## Al3AsSb2 (space group P-4m2), V_{As}^{×}, pure-element reservoirs, 24-atom supercell
RPBE results
remark: doubtful: it includes the strain energy of another functional's geometry
defect formation energy: 3.3 eV

## AlIn2N6Sc3 (space group P31m), Al_{In}^{×}, pure-element reservoirs, 36-atom supercell
PET-OMat-S (machine-learned potential) results
defect formation energy: -2.4 eV

## HfS2Se2Ti (space group P-3m1), H_{i}^{×}, pure-element reservoirs, 24-atom supercell
PBE+D3(BJ) results
defect formation energy: 0.2 eV

## BrCl2K3 (space group P-6m2), V_{K}^{×} (next to 3 Br and 3 Cl), pure-element reservoirs, 24-atom supercell
PBE results
defect formation energy: 4.6 eV

## MoNbSe4 (space group P-6m2), V_{Se}^{×} (next to 3 Mo), pure-element reservoirs, 24-atom supercell
rev-vdW-DF2 results
defect formation energy: 3.3 eV

## MoS2Se2Ta (space group P-6m2), S_{Se}^{×}, pure-element reservoirs, 24-atom supercell
MACE-MPA-0 (machine-learned potential) results
remark: doubtful: it includes the strain energy of another functional's geometry
defect formation energy: -0.3 eV

## zinc-blende magnesium oxide, V_{O}^{×}, O-rich limit, 32-atom supercell
r2SCAN results
defect formation energy: 6.8 eV

## C2SiSn (space group P-4m2), Sn_{Si}^{×}, pure-element reservoirs, 32-atom supercell
PBE results
defect formation energy: 1.9 eV

## AlB2-type MnB2 (space group P6/mmm), neutral B vacancy, 24-atom cell, B-rich
PET-OMat-S (machine-learned potential) results
defect formation energy: 0.4 eV

## AsGaInSb (space group R3m), As_{In}^{×}, pure-element reservoirs, 28-atom supercell
LAK results
remark: doubtful: it includes the strain energy of another functional's geometry
defect formation energy: 2.1 eV

## C5Ti8 (space group R-3m), V_{Ti}^{×} (3-fold site), C-rich limit, 26-atom supercell
r2SCAN results
remark: doubtful: it includes the strain energy of another functional's geometry
defect formation energy: 3.2 eV

## W2SSe3 (space group Pmn21), neutral S interstitial, 24-atom cell, from the pure elements
optB88-vdW results
remark: doubtful: it includes the strain energy of another functional's geometry
defect formation energy: 3.0 eV